Simulation summary

MoSi<sub>10</sub>W<sub>4</sub> (100) (C2/m, No. 12), thickness t = 8.3 Å by GGA-PBEsol => average DOS within approximately ±0.2 eV of the Fermi level 0.460 states/eV per atom
Al<sub>4</sub>Cu<sub>3</sub>Ir<sub>4</sub>Mo (100) (C2, No. 5), thickness t = 4.1 Å by r²SCAN => average DOS within approximately ±0.2 eV of the Fermi level 0.695 states/eV per atom
CrTe<sub>4</sub>Ti<sub>2</sub> (110) (C2/m, No. 12), thickness t = 10.8 Å by r²SCAN (remark: doubtful) => average DOS within approximately ±0.2 eV of the Fermi level 0.526 states/eV per atom, spin polarization P close to the Fermi level 28.62 %, maximum local spin moment 3.700 μB
Fe<sub>2</sub>MgSc<sub>3</sub> (P4/mmm, No. 123) by HSE => average DOS within approximately ±0.2 eV of the Fermi level 0.554 states/eV per atom
Mg3Ga (Pm-3m), (111) surface, 12.4 Å film by LDA (remark: doubtful) => average DOS within approximately ±0.2 eV of the Fermi level 0.409 states/eV per atom
AuCa<sub>6</sub>Sb<sub>2</sub> (10-10) (P-62m, No. 189), thickness t = 21.3 Å by HISS (remark: doubtful: the k-mesh, or the interpolation on it, may be too coarse) => average DOS within approximately ±0.2 eV of the Fermi level 0.173 states/eV per atom
AlIr<sub>3</sub>V<sub>2</sub> (110) (P4/mmm, No. 123), thickness t = 7.9 Å by GGA-PBEsol => average DOS within approximately ±0.2 eV of the Fermi level 1.037 states/eV per atom
AuGa (Pnma, No. 62) by LDA => average DOS within approximately ±0.2 eV of the Fermi level 0.243 states/eV per atom
Pt<sub>4</sub>RuW<sub>5</sub> (101) (P4/mmm, No. 123), thickness t = 10.8 Å by vdW-DF3-opt1 => average DOS within approximately ±0.2 eV of the Fermi level 0.946 states/eV per atom
As<sub>6</sub>CoPd (100) (C2/m, No. 12), thickness t = 8.4 Å by HSE => average DOS within approximately ±0.2 eV of the Fermi level 0.152 states/eV per atom
AuBaO<sub>2</sub> (11-20) (R-3m, No. 166), thickness t = 10.4 Å by SG4 => average DOS within approximately ±0.2 eV of the Fermi level 1.603 states/eV per atom
AlGa<sub>2</sub>Ni<sub>3</sub> (110) (P4/mmm, No. 123), thickness t = 6.1 Å by r²SCAN => average DOS within approximately ±0.2 eV of the Fermi level 0.593 states/eV per atom